DFT results

At the MS1 level, the V3Si2 (100) surface (P4/mbm, tetragonal) (6.3 Å film) (remark: doubtful: it includes the strain energy of another functional's geometry) shows a surface formation energy of 2.80 J/m².

According to AM05, the ordered Mg2RhSn0.5Ge0.5 (11-20) surface (P-6m2, hexagonal) (11.0 Å film) (remark: doubtful: it includes the strain energy of another functional's geometry) has a surface formation energy of 1.19 J/m².